Computed values

Task: estimate the PBEsol result for orthorhombic Hf3CN2 in Immm.
Answer: formation energy per atom -1.64 eV/atom